## Hf3Fe2Ni (P4/mmm, tetragonal), +3% uniaxial strain along [100], other dimensions held
DFT-HSE06 results
lowest zone-center optical phonon frequency (negative if imaginary): 35.74 cm^-1

## In4AsSb3 (Amm2, orthorhombic)
DFT-r2SCAN results
remark: metallic, and in good metals electrons carry most of the heat; the lattice part leaves out scattering by electrons, so may be too high
lowest zone-center optical phonon frequency (negative if imaginary): 32.99 cm^-1
average lattice thermal conductivity at 300 K: 11.36 W/m·K
isotropic average of the lattice thermal conductivity tensor at 300 K in the absence of isotopic disorder: 11.40 W/m·K

## SrPbMgO2ICl (Cm)
DFT-PBEsol results
lowest zone-center optical phonon frequency (negative if imaginary): 58.39 cm^-1
average electronic part of the relative permittivity: 4.421
long-wavelength index of refraction (isotropic average): 2.103

## indium antimonide-IV (Cmcm, orthorhombic), -1.2% uniaxial strain along [100]
DFT-r2SCAN results
remark: doubtful: it relaxed to a cell whose proportions differ from the given one's by over 8%
lowest zone-center optical phonon frequency (negative if imaginary): 16.97 cm^-1